Calculations on MgPt4PdSb (P4/mmm) with TM yield an atomic volume of 16.6 Å^3/atom.